We ran HSE06 on a substitutional manganese dopant (Mn_Ge) in alpha-Ge (at the measured lattice, charge -1, spin 2, about Cs symmetry, nucleus: Ge with 4 Ge at 2.43 to 2.45 Å, 4.04 Å from the atom with the most spin) (remark: the isotropic part lacks core polarization) and found that its isotropic ⁷³Ge hyperfine coupling a is -3.67 MHz and its axial ⁷³Ge hyperfine coupling b (A∥ = a + 2b) is -0.17 MHz.